DFT results

BaSc2Si3O10 (P21/m), (130) surface, ending in O over O and O by DFT-r2SCAN → computed gap at face 4.14 eV
LaRhO3 (Pnma), (010) surface, ending in half a plane of Rh over O by DFT-r2SCAN → computed gap at face 0.55 eV